Simulation summary

MnNiTe2 (R3m), sheet, 4 ML by rev-vdW-DF2 => DOS within ~0.2 eV of EF 0.489 states/eV per atom, electron spin polarization in an energy window around EF 34.28 %, maximum atom-resolved spin moment 3.287 μB
NaBi (P4/mmm) by optB88-vdW => mean atomic volume 29.8 A^3/atom
TaW2Mo2C5 (P3m1), Mn at the W position (site 1 of 2), 25% Mn doping by DFT-PBEsol => cell parameter a 2.899 Å, unit cell dimension c 14.00 Å, average nearest-neighbor distance at the 6-coordinate dopant site 2.053 Å, relative change in mean atomic volume -2.219 %
NaS2(110) surface (I-42d), 3.4 Å thick layer by HSE06@PBE => calculated Eg 3.44 eV
CoNi3Si4 (Pm) by GFN1-xTB (tight binding) (remark: doubtful: it relaxed to a cell whose proportions differ from the given one's by over 8%) => mean atomic volume 13.3 A^3/atom
MoCoNiCu (I-4m2), (100) surface, 5.4 Å film by DFT-PBE => surface energy σ 2.43 J m-2
Janus SnSSe, Cl at the S position, substitution level 1/9 by MACE-MPA-0+D3(BJ) (machine-learned potential) => substitution energy -0.70 eV
AlSe (C2/m), sheet, 4 ML by HSE06@PBE => electron affinity 3.28 eV
α-ZnAl2S4 by DFT (LDA) => formation energy per atom -1.22 eV per atom
GaAlO3(11-20) surface (R3c), 4.9 Å thick layer by DFT-PBEsol => E_vac − E_VBM 6.85 eV
Na2SeO3 (P321), neutral Na vacancy defect (site 2 of 3), 36 atoms per supercell by DFT-PBEsol => calculated largest gap near EF 3.994 eV, calculated highest occupied to lowest unoccupied eigenvalue gap 0.019 eV
TaMoS4 (Cm) by MACE-MPA-0 (machine-learned potential) (remark: doubtful: it includes the strain energy of another functional's geometry) => formation energy per atom -0.93 eV per atom
MoSSe (P-6m2), neutral Se on the S site, +2% biaxial (0001) strain, 24-atom supercell, elemental reference states by rev-vdW-DF2 => defect formation energy 0.44 eV
zinc-blende GaN(110) surface (F-43m), 4.8 Å thick layer by DFT-PBEsol => electron affinity 4.33 eV; vs measured: GaN (wurtzite, P63mc): electron affinity 4.1 eV (298 K)
D03 Fe3Ni by DFT-r2SCAN => net spin moment 2.33 μ_B/atom
CoNi(10-10) surface (R-3m), 3.5 Å thick layer by MEAM (force field) => surface energy σ 1.92 J m-2
ordered Sn0.75Ge0.25O2 (R-3) by DFT-r2SCAN => calculated largest gap near EF 1.616 eV, calculated highest occupied to lowest unoccupied eigenvalue gap 1.616 eV
MgCdZn4O6(010) surface (Cm), 10.0 Å thick layer by DFT-PBE => surface energy σ 0.84 J m-2
MoCrTe4 (P-6m2), neutral Cr vacancy defect, vs. pure elements, 24 atoms/cell by rev-vdW-DF2 => defect formation energy 0.94 eV
rock-salt ScN (Fm-3m), C substituting for N, 1 in 16 by DFT-PBE => substitution energy 3.76 eV
In2AlP3 (P-3m1), neutral P vacancy defect (next to 3 Al and 3 In), 24 atoms per supercell by vdW-DF-cx => DOS within ~0.4 eV of EF 0.307 states/eV per atom
Si2CGe(11-20) surface (P3m1), 5.1 Å thick layer by DFT-PBEsol => electron work function 5.00 eV
BiTeI, Si substituting for Bi in a sheet, under +0.75% of biaxial strain in its plane, 25% Si by DFT-HSE06 => calculated highest occupied to lowest unoccupied eigenvalue gap 0.823 eV, M_tot per cell 1 μB, maximum atom-resolved spin moment 0.212 μB
ordered CdSe0.5Te0.5 (R3m), Sb at the Te position, -1.2% equibiaxial strain in (0001) ∥ cubic {111}, replacing 1 in every 7 by r²SCAN+D4 => substitution energy 1.81 eV